Computed values

Task: estimate the result of a mean-field microkinetic model on optB88-vdW//rev-vdW-DF2 (worse than guessing on published processes) for thermal ALD of Cu on Cu(111) from [CuI]3, then H2 (doses: 10 Pa for 2 s then 100 Pa for 10 s, with 5 s purges) (remark: this model missed its lab check; growth may be false or begin too cold, as the functionals may put it too far downhill; self-limited growth).
Answer: net per-cycle Cu growth at 300 °C 0.60 atoms/nm²